Calculated properties

substitutionally Te-doped Σ9 (221)[11̄0] symmetric tilt boundary in fcc Cu, tellurium at an areal density of one atom per 0.39 nm² of interface, tensile loading normal to the interface at 0 K, no transverse strain allowed, 80-site bicrystal with a minimum width of 5.1 Å and interfaces 12 Å apart / DFT (r2SCAN) (remark: less sure, as a step didn't converge; a rearranged structure's, as it gave way in part first, so it may depend much on the loading steps) / mean lateral stress at the highest normal stress, tension positive 9.2 GPa / shear stress on the boundary plane at the peak normal stress 0.5 GPa
(101̄1)/[12̄10] symmetric tilt GB in hcp Ru, mode I loading normal to the GB, 0 K, lateral lattice clamped, bicrystal with 28 sites, narrowest span 2.7 Å, interboundary distance 14 Å, 450 eV cutoff / DFT (r2SCAN) / mean lateral stress at the highest normal stress, tension positive 18.5 GPa / shear stress on the boundary plane at the peak normal stress 0.7 GPa